Simulation summary

PtCu in Pmc21, (110) surface plane, 11.4 Å thin film
functional: r2SCAN+SOC
remark: doubtful: it includes the strain energy of another functional's geometry
surface energy: 2.00 J/m²

TiNbMo4Ru2 in R-3m, (10-10) surface, 6.4 Å film
functional: HSE12s
remark: doubtful: it includes the strain energy of another functional's geometry
surface energy: 2.79 J/m²

δ′-Ti2N, (101) surface plane, 3.7 Å thin film
functional: r2SCAN+rVV10
remark: doubtful: it includes the strain energy of another functional's geometry
surface energy: 2.79 J/m²

Ta2RuNiSi2 in R3m, (11-20) surface plane, 4.1 Å thin film
functional: HSE
remark: doubtful: it includes the strain energy of another functional's geometry
surface energy: 2.51 J/m²

Nb2WMo3 in Cmmm, (010) surface plane, 20.2 Å thin film
functional: HSE
remark: doubtful: it includes the strain energy of another functional's geometry
surface energy: 3.15 J/m²

CaZn4Al2 in I4/mmm, (101) surface plane, 12.3 Å thin film
functional: vdW-DF3-opt2
remark: doubtful: it includes the strain energy of another functional's geometry
surface energy: 0.92 J/m²

In2GaAlSe6 in C2/c, (001) surface plane, 7.9 Å thin film
functional: HSE
surface energy: 0.35 J/m²

Ti2TaMo3 in P3m1, (11-20) surface plane, 9.1 Å thin film
functional: SevenNet-l3i5 (machine-learned potential)
surface energy: 2.00 J/m²

Ga5PAs4 in I-4m2, (100) surface plane, 6.0 Å thin film
functional: r²SCAN
surface energy: 0.79 J/m²

Na2SrO2 in P-3m1, (11-20) surface plane, 5.6 Å thin film
functional: GGA-PBEsol
surface energy: 0.93 J/m²

KZrSe2F in P21/m, (010) surface, 7.7 Å film
functional: HISS
remark: doubtful: it includes the strain energy of another functional's geometry
surface energy: 0.47 J/m²

AgCuIn2Te4 in I-42m, (100) surface, 6.3 Å film
functional: LDA
remark: doubtful: it includes the strain energy of another functional's geometry
surface energy: 0.82 J/m²